Calculated properties

monoclinic zirconium(IV) oxide, H interstitial defect, charge -1, C1 symmetry, local vibrational mode: the highest of 3 by r2SCAN → share of the mode's kinetic energy (on the defect's H) 0.97
HfO<sub>2</sub>/SiO<sub>2</sub>/Si(001) structure with nitridation of the SiO<sub>2</sub> layer, Si atom (bonded to 4 O at 1.60 to 1.64 Å; 2.4 Å into the amorphous SiO2 from the SiO2/HfO2 interface nearest the channel's lower face) in a stack by r2SCAN ΔSCF on HSE06 geometries (remark: atoms' shifts narrowly missed their lab check; one small model of the interface; the frozen core made Si's shifts 12% too large in test molecules; includes this model's interface dipole) → core-level Si 2p binding-energy shift (relative to the mean line inside the Si) 3.50 eV
underdense amorphous InGaZnO<sub>4</sub> of density 4.75 g/cm³, In atom (bonded to 5 O and 1 H; to 6 O without the defect; 1.94 Å from the defect) at an O vacancy holding two H (charge +2; as one H on metal and a hydroxyl; the missing O was bonded to 1 In and 3 Zn; nearest metals Zn at 1.9 Å, In at 1.9 Å, Zn at 2.0 Å, Zn at 3.1 Å and Zn at 3.2 Å) by HSE06 on r2SCAN geometries (remark: such values missed their lab check, which had only other elements; a learned potential made the glass) → quadrupole coupling C_Q of ¹¹⁵In 90 MHz
cubic wolfram (#229), vacancy by RPBE (remark: the same calculation in r2SCAN missed its lab check on diffusion in compounds, but not in pure metals) → migration barrier 1.66 eV, activation energy of diffusion, formation plus migration 4.87 eV
solid C4H11ClGe (SMILES [CH3][Ge]([CH3])([CH3])[CH2]Cl), molecular crystal, space group Pna21, 4 formula units per primitive cell, hypothetical packing copied from the Si analogue by rev-vdW-DF2 → mean Ge-C bond length 1.966 Å, shortest intermolecular Cl-H contact 2.74 Å, shortest intermolecular H-H contact 2.30 Å, shortest intermolecular C-H contact 2.92 Å
amorphous SiO<sub>2</sub> film surface with an areal OH density of 4.1/nm², reaction OH* + BuPO3H2 → O2P(OH)Bu* + H2O (BuPO3H2 = butylphosphonic acid), 1.45 nm² of surface per supercell by optB88-vdW//r2SCAN+rVV10 (remark: not checked against measurements; one patch of a glass that a learned potential made; the slab has a lower form) → reaction energy (from the separated reactants to the adsorbed products) -1.37 eV, reaction energy (from the separated reactants to the separated products) -0.96 eV, desorption energy of the gaseous product 0.41 eV
wurtzite aluminium nitride, Se dopant on a N site, defects of charge -1 at 1×10²⁰ cm⁻³, no scattering by free electrons or holes, mean over crystal directions by PBEsol (partly with r2SCAN force constants) + T-matrix and Boltzmann transport (remark: the same calculation in r2SCAN missed its lab check on dopants that give free carriers; the defect's scattering is probably a little low) → lattice thermal conductivity at 300 K (with only the defect's force-constant change) 151 W/(m K)
an adlayer of Cp on Mo(321), 1.11 nm² cell by r2SCAN+rVV10//rev-vdW-DF2 (remark: not checked against measurements; a forced packing, past saturation) → mean formation energy per adsorbate (4.5 per nm², against CH4(g) and H2(g)) 4.95 eV, mean formation energy per adsorbate (5.4 per nm², against CH4(g) and H2(g)) 5.49 eV
atomic Ru adsorbed on Ru(0001) by rev-vdW-DF2 → shortest bond from adsorbate Ru to surface Ru 2.38 Å
O vacancy near the amorphous Al<sub>2</sub>O<sub>3</sub>/amorphous InGaZnO<sub>4</sub> interface, 5.1 Å into the amorphous Al2O3 from interface 2, total charge 0, reaction: the O vacancy + H2 → 2 H on its cations by r2SCAN (remark: one path at one site in one model; not checked against measurements) → forward barrier 0.57 eV, reverse barrier 1.66 eV, reaction energy (final less initial state) -1.09 eV
surface reaction CH<sub>2</sub>NH<sub>2</sub>(a) → CHNH<sub>2</sub>(a) + H(a) over RhAl(110) by non-spin-polarized r2SCAN+rVV10//rev-vdW-DF2 in VASP (remark: the same calculation in rev-vdW-DF2 missed its lab check; these minima needn't be the lowest) → forward barrier from the local minimum just before the transition state 0.565 eV, reverse barrier from the local minimum just after the transition state 0.425 eV
a-SiC:H with 42 at.% H (modeled as Si<sub>40</sub>C<sub>44</sub>H<sub>60</sub>), reaction Si-Si + NH3 → Si-NH2 + H-Si of one molecule with one Si-Si bond, at one 2.21 Å bond picked as typical, with the attacked Si bonded to 1 H, 2 C and 1 Si, and the leaving Si to 3 C and 1 Si at angles of 88°, 100° and 115° to the bond, in the product by r2SCAN+rVV10 (remark: the glass is a bond-switching model; other bonds change too; the attacked bond doesn't fully break) → distance from the attacked Si to the leaving Si 2.71 Å, distance from the attacked Si to the molecule's N 1.72 Å, distance from the molecule's N to the transferred H 5.33 Å, distance from the leaving Si to the transferred H 1.47 Å
4-layer stack of WSi2N4 in AbBcBbA BcCaCcB AbBcBbA BcCaCcB stacking, anion positions in capital letters, lowest atomic plane first by HSE06 on r2SCAN+rVV10 geometries (remark: not checked against measurements) → share of the conduction band minimum on layer 1 from the bottom 0.00 %, share of the conduction band minimum on layer 2 from the bottom 100 %, share of the conduction band minimum on layer 3 from the bottom 0.00 %, share of the conduction band minimum on layer 4 from the bottom 0.00 %
bare bixbyite In2O3(111), reaction In* + 3 HCl(g) + 2 CO(g) → In vacancy holding 3 H + InCl3(CO)2(g) at a top In atom (originally bonded to 5 O), 1.78 nm² cell by r2SCAN+rVV10 (remark: not checked against measurements) → overall reaction energy per atom removed -2.03 eV
TiBr<sub>4</sub> adsorbed on the (131) surface of C54-phase TiSi<sub>2</sub> with mixed Si/Ti termination (lattice parameters a < b < c) by RPBE//rev-vdW-DF2 (remark: the same calculation in rev-vdW-DF2 missed its lab check on binding energies; some starts fell apart, so it may be short-lived) → harmonic free energy of adsorption at 10 Pa (200 °C) -0.34 eV, harmonic free energy of adsorption at 10 Pa (300 °C) -0.07 eV, harmonic free energy of adsorption at 10 Pa (400 °C) 0.20 eV
zinc-blende BP (F-43m), Mo on B's site by DD-RSH-CAM → highest stable charge 1 e, lowest stable charge -1 e